Simulation summary

Q: What does RPBE//rev-vdW-DF2 give for the reaction N2* → 2 N* on Ru(0001) precovered with 9.8 NH per nm² (1.02 nm² cell) (remark: the layer rearranges into a higher form than its reference, and a lower one may exist; the barrier may be too high, as the path starts above the reactants' lowest state; the reactant is unbound in this method, so this means little)?
A: The forward activation barrier from the adsorbed reactant is 2.80 eV.

Task: estimate the HSE06-D3(BJ)//r2SCAN+rVV10 with a CCSD(T) cluster correction result for the etch step (*O)3SnF + HF(g) → (*O)2SnF2···*OH (HF adding across the Sn-O back bond; Sn in place of the reacting Si atom) on (101) surface of α-cristobalite SiO2 with a single-silanol density of 4.9 nm⁻² (1.63 nm² surface cell) (remark: r2SCAN+rVV10 missed its lab check on barriers; a lower adsorbed state, with the proton already passed, may exist).
Answer: activation energy from the adsorbed state 0.27 eV

Q: What does r2SCAN meta-GGA give for an In atom (neighbours O at 2.07, 2.11, 2.22, 2.22 and 2.29 Å; nearest metal Ga at 2.79 Å; 5.17 Å from the defect) at an O vacancy (charge +1; the missing O was bonded to 1 In, 1 Ga and 1 Zn; nearest metals Ga at 1.6 Å, Zn at 2.4 Å, In at 3.3 Å, Zn at 3.3 Å and Zn at 3.4 Å) in a-InGaZnO4 (low density, 5.24 g/cc) (remark: a learned potential made the glass; this form is never the stable one in HSE06)?
A: The s-projected atomic spin population (PAW sphere) is 0.002 electrons, the atomic p spin population (PAW sphere) is 0.001 electrons and the d-projected spin population within the atomic PAW sphere is 0.000 electrons.

Task: estimate the ωB97M-V//r2SCAN+rVV10 result for RuCp2 adsorbed on amorphous HfO2 with 6.7 OH per nm² (coverage 0.84 per nm², intact) (remark: not checked against measurements; one small patch, and a learned potential made the glass).
Answer: Ead (negative values indicate attraction to the surface) -1.14 eV

Task: estimate the r2SCAN+rVV10//rev-vdW-DF2 result for MoHOF3* → MoOF3* + H* on Mo(110) (remark: this method puts whole depositions too far uphill).
Answer: reaction energy for separately adsorbed reactants and products -0.68 eV